First-principles data

Crystal & Symmetry & System & Theory & Calculated E$_g$ (direct) [eV] \\
\hline
Al2Ge2O7 & C2/c & (001) surface, 13.7 Å film & DFT-LDA & 3.393 \\